DFT results

DFT-r2SCAN predicts that Y2SnSb (R-3m) has a net moment of 0.00 μB per atom.

DFT-r2SCAN predicts that Au₃Ti₆N₄ (R3m) (remark: the magnetic order is undecided) has a net moment of 0.00 μB per atom.

DFT-r2SCAN gives MoB₆O₁₂ (R3̄) a net moment of 0.00 μB per atom.

DFT-PBEsol gives Cu2ZnSiSe4 (I-4) a net moment of 0.00 μB per atom.

DFT-r2SCAN predicts that MgBeSiC₂ (P3m1) has a net moment of 0.00 μB per atom.

DFT-r2SCAN gives Ti₄Ta₂AuC₄Cl₃ (C2/m) a net moment of 0.00 μB per atom.

DFT-r2SCAN predicts that Cu₃P (copper(I) phosphide) (I4̄3d) has a net moment of 0.00 μB per atom.

DFT-r2SCAN gives K₁₅Al₁₇Se₃₂ (P1) a net moment of 0.00 μB per atom.